Calculated properties

Calculations on Zr4InAl [C2/m] with r2SCAN (remark: metallic, and in good metals electrons carry most of the heat) yield a K/μ of 1.88, a v_l of 5.16 km/s, a shear-wave speed c_s of 2.88 km/s, a Debye-averaged speed of sound of 3.21 km/s, a T_D of 343 K and a minimum lattice contribution to the thermal conductivity of 0.78 W/m·K.

With r2SCAN, we obtain for Y2Ni2Cu3 [C2/m] (remark: metallic, and in good metals electrons carry most of the heat) a K/μ of 2.92, a v_l of 4.61 km/s, a shear-wave speed c_s of 2.24 km/s, a Debye-averaged speed of sound of 2.51 km/s, a T_D of 297 K and a minimum lattice contribution to the thermal conductivity of 0.79 W/m·K.

Calculations on CrSbO4 [I-4m2] with r²SCAN+U yield a K/μ of 2.08, a v_l of 7.07 km/s, a shear-wave speed c_s of 3.82 km/s, a Debye-averaged speed of sound of 4.27 km/s, a T_D of 554 K and a minimum lattice contribution to the thermal conductivity of 1.6 W/m·K.

With r2SCAN, we obtain for CaLaAuSi3 [Fmmm] (remark: metallic, and in good metals electrons carry most of the heat) a K/μ of 1.56, a v_l of 5.25 km/s, a shear-wave speed c_s of 3.09 km/s, a Debye-averaged speed of sound of 3.42 km/s, a T_D of 365 K and a minimum lattice contribution to the thermal conductivity of 0.81 W/m·K.

Calculations on ScZr2Ni3Al3 [Amm2] with r2SCAN (remark: metallic, and in good metals electrons carry most of the heat) yield a K/μ of 2.26, a v_l of 6.21 km/s, a shear-wave speed c_s of 3.28 km/s, a Debye-averaged speed of sound of 3.67 km/s, a T_D of 435 K and a minimum lattice contribution to the thermal conductivity of 1.1 W/m·K.

With r2SCAN, we obtain for CaCoGa [P4/nmm] (remark: metallic, and in good metals electrons carry most of the heat) a K/μ of 1.39, a v_l of 4.69 km/s, a shear-wave speed c_s of 2.84 km/s, a Debye-averaged speed of sound of 3.14 km/s, a T_D of 344 K and a minimum lattice contribution to the thermal conductivity of 0.78 W/m·K.

Calculations on IrInSn [F-43m] with r2SCAN (remark: metallic, and in good metals electrons carry most of the heat) yield a K/μ of 3.36, a v_l of 4.00 km/s, a shear-wave speed c_s of 1.84 km/s, a Debye-averaged speed of sound of 2.08 km/s, a T_D of 223 K and a minimum lattice contribution to the thermal conductivity of 0.56 W/m·K.

With r²SCAN+rVV10, we obtain for MgZnTe2 [P-4m2] a K/μ of 2.55, a v_l of 3.82 km/s, a shear-wave speed c_s of 1.94 km/s, a Debye-averaged speed of sound of 2.17 km/s, a T_D of 206 K and a minimum lattice contribution to the thermal conductivity of 0.44 W/m·K.

With r2SCAN, we obtain for AlAs3O9 [Cc] a K/μ of 1.42, a v_l of 5.52 km/s, a shear-wave speed c_s of 3.32 km/s, a Debye-averaged speed of sound of 3.68 km/s, a T_D of 465 K and a minimum lattice contribution to the thermal conductivity of 1.2 W/m·K.

With r2SCAN, we obtain for MgZnSeS [R3m] a K/μ of 2.57, a v_l of 5.07 km/s, a shear-wave speed c_s of 2.57 km/s, a Debye-averaged speed of sound of 2.88 km/s, a T_D of 302 K and a minimum lattice contribution to the thermal conductivity of 0.71 W/m·K.

With r2SCAN, we obtain for Ti3Mn3Ge2Si [P-62m] (remark: metallic, and in good metals electrons carry most of the heat) a K/μ of 1.43, a v_l of 6.21 km/s, a shear-wave speed c_s of 3.73 km/s, a Debye-averaged speed of sound of 4.13 km/s, a T_D of 500 K and a minimum lattice contribution to the thermal conductivity of 1.3 W/m·K.

With r2SCAN, we obtain for Zr6NiP2 [P-62m] (remark: metallic, and in good metals electrons carry most of the heat) a K/μ of 1.81, a v_l of 5.96 km/s, a shear-wave speed c_s of 3.36 km/s, a Debye-averaged speed of sound of 3.74 km/s, a T_D of 420 K and a minimum lattice contribution to the thermal conductivity of 1.0 W/m·K.